We ran DFT (r2SCAN) on Co4N (Pm-3m, no. 221) (+1% axial strain in the [111] direction) (remark: without LO-TO splitting) and found that its highest zone-center phonon frequency is 668 cm-1.

When MoVIr2 (P4/mmm) is calculated with DFT (PBEsol) (remark: without LO-TO splitting), the highest zone-center phonon frequency is 290 cm-1.

When V5Ir (Cmmm, no. 65) is calculated with DFT (r2SCAN) (remark: without LO-TO splitting), the highest zone-center phonon frequency is 337 cm-1.

We ran DFT (r2SCAN) on Ba3SSe2 (P-3m1) (remark: without LO-TO splitting) and found that its highest zone-center phonon frequency is 208 cm-1.